First-principles data

baddeleyite-type hafnium(IV) oxide, complex of aluminum on the hafnium site and yttrium on the hafnium site, charge -1, spin 1/2, about C1 symmetry, nucleus: O with 3 Hf at 2.10 to 2.15 Å and 1 O at 2.17 Å, 2.17 Å from the atom with the most spin; PBEsol on HSE06 geometries (remark: this charge is never the stable one); ¹⁷O hyperfine coupling (A<sub>xx</sub> + A<sub>yy</sub> + A<sub>zz</sub>)/3 -49.3 MHz; A<sub>dip</sub>(¹⁷O) (A∥ = A<sub>iso</sub> + 2A_dip) -64.8 MHz; ¹⁷O C<sub>Q</sub> -5.42 MHz; spin-up minus spin-down electron count in the atom's Voronoi cell 0.408 electrons
alpha-aluminum(III) oxide (R-3c, No. 167), complex of hafnium on the aluminum site and hafnium on the aluminum site, charge +1, spin 1/2, about D3 symmetry, nucleus: O with 4 Al at 1.81 to 1.98 Å, 4.49 Å from the atom with the most spin, mean of 6 alike; DD-PBE0 on HSE06 geometries; ¹⁷O hyperfine coupling (A<sub>xx</sub> + A<sub>yy</sub> + A<sub>zz</sub>)/3 -1.08 MHz; A<sub>dip</sub>(¹⁷O) (A∥ = A<sub>iso</sub> + 2A_dip) -0.25 MHz; ¹⁷O C<sub>Q</sub> 2.56 MHz; spin-up minus spin-down electron count in the atom's Voronoi cell 0.001 electrons